{"compound": "CH₃N(CH₂)CH₃(ads) → CH₃N(CH₂)CH₂(ads) + H(ads) on the Ni(111) surface", "method": "optB88-vdW//rev-vdW-DF2", "remark": "the same calculation in rev-vdW-DF2 missed its lab check", "reaction barrier measured from the adsorbed reactant [eV]": 0.90}
{"compound": "wurtzite-type ZnO with magnesium substituted on 16.7% of the cation sites", "system": "0 GPa, Zn₄₀Mg₈O₄₈ quasirandom supercell, single configuration", "method": "r2SCAN+rVV10", "remark": "not checked against measurements", "cell parameter a [Å]": 3.232, "unit-cell parameter c [Å]": 5.179}